crystal  symmetry  functional  remark  result  lab value
AgCuSc<sub>2</sub>O<sub>4</sub>  P-6m2  DFT-r2SCAN  -  first-order pressure coefficient of the electronic gap 19.6 meV/GPa; theoretical band gap volume deformation potential -2.70 eV; theoretical logarithmic volume derivative of the minimum direct bandgap 0.06 eV; bulk modulus of elasticity 137 GPa  -
wurtzite LiCl  -  DFT-r2SCAN  -  first-order pressure coefficient of the electronic gap 140 meV/GPa; theoretical band gap volume deformation potential -3.67 eV; theoretical logarithmic volume derivative of the minimum direct bandgap -3.67 eV; bulk modulus of elasticity 26.3 GPa  LiCl (Fm-3m): bulk modulus = 29.8 GPa
MgTiIrGa  F-43m  DFT-r2SCAN  -  first-order pressure coefficient of the electronic gap 5.6 meV/GPa; theoretical band gap volume deformation potential -0.91 eV; theoretical logarithmic volume derivative of the minimum direct bandgap -2.12 eV; bulk modulus of elasticity 162 GPa  -
C<sub>4</sub>H<sub>6</sub>FN<sub>3</sub>Zn  I-42d  r²SCAN+rVV10  -  first-order pressure coefficient of the electronic gap -99.1 meV/GPa; theoretical band gap volume deformation potential 3.86 eV; theoretical logarithmic volume derivative of the minimum direct bandgap 3.89 eV; bulk modulus of elasticity 38.9 GPa  -
MnCrSb<sub>2</sub>O<sub>8</sub>  Cmmm  r²SCAN+U  -  first-order pressure coefficient of the electronic gap -14.7 meV/GPa; theoretical band gap volume deformation potential 2.78 eV; theoretical logarithmic volume derivative of the minimum direct bandgap 2.77 eV; logarithmic derivative of the magnetic moment with respect to volume 0.22; bulk modulus of elasticity 190 GPa  -
LaAl(BO<sub>3</sub>)<sub>2</sub>  R-3  DFT-r2SCAN  -  first-order pressure coefficient of the electronic gap 37.7 meV/GPa; theoretical band gap volume deformation potential -5.79 eV; theoretical logarithmic volume derivative of the minimum direct bandgap -5.06 eV; bulk modulus of elasticity 154 GPa  -
BaFe<sub>2</sub>Nb<sub>2</sub>(PO<sub>4</sub>)<sub>6</sub>  P2<sub>1</sub>/c  r²SCAN+U  -  first-order pressure coefficient of the electronic gap 44.9 meV/GPa; theoretical band gap volume deformation potential -5.68 eV; theoretical logarithmic volume derivative of the minimum direct bandgap -5.65 eV; logarithmic derivative of the magnetic moment with respect to volume 0.02; bulk modulus of elasticity 126 GPa  -
ZnNiSiO<sub>4</sub>  Cmcm  r²SCAN+U  -  first-order pressure coefficient of the electronic gap 18.9 meV/GPa; theoretical band gap volume deformation potential -3.19 eV; theoretical logarithmic volume derivative of the minimum direct bandgap -2.48 eV; logarithmic derivative of the magnetic moment with respect to volume 0.00; bulk modulus of elasticity 169 GPa  -
Ca<sub>4</sub>Mg<sub>3</sub>H<sub>14</sub>  P-62m  DFT-r2SCAN  -  first-order pressure coefficient of the electronic gap -14.8 meV/GPa; theoretical band gap volume deformation potential 0.74 eV; theoretical logarithmic volume derivative of the minimum direct bandgap -0.92 eV; bulk modulus of elasticity 50.1 GPa  -
CsDyS<sub>2</sub>  R-3m  r²SCAN+rVV10  4f levels left out  first-order pressure coefficient of the electronic gap -42.5 meV/GPa; theoretical band gap volume deformation potential 2.05 eV; theoretical logarithmic volume derivative of the minimum direct bandgap 1.62 eV; bulk modulus of elasticity 48.3 GPa  -
chalcopyrite AgGaSe<sub>2</sub>  I-42d  r²SCAN+rVV10  -  first-order pressure coefficient of the electronic gap 47.0 meV/GPa; theoretical band gap volume deformation potential -2.85 eV; theoretical logarithmic volume derivative of the minimum direct bandgap -2.85 eV; bulk modulus of elasticity 60.7 GPa  pressure slope of the gap = 53 meV/GPa (chalcopyrite, 300 K), bulk modulus = 54.8 GPa (chalcopyrite)
Cs<sub>2</sub>Cu<sub>2</sub>TiS<sub>4</sub>  P4<sub>2</sub>/mcm  r²SCAN+rVV10  -  first-order pressure coefficient of the electronic gap -6.8 meV/GPa; theoretical band gap volume deformation potential 0.27 eV; theoretical logarithmic volume derivative of the minimum direct bandgap 1.23 eV; bulk modulus of elasticity 39.4 GPa  -